gaseous Pt(OH)(dmap) (name: (1-dimethylamino-2-propoxo)(hydroxo)platinum) was studied in ωB97M-V//ωB97X-D3(BJ), where its Pt 5d share of the orbital emptied by vertical ionization equals 52 %, its O 2p share of the orbital emptied by vertical ionization equals 37 %, its Pt 6s share of the orbital emptied by vertical ionization equals 6 % and its root-mean-square radius of the orbital emptied by vertical ionization equals 1.6 Å.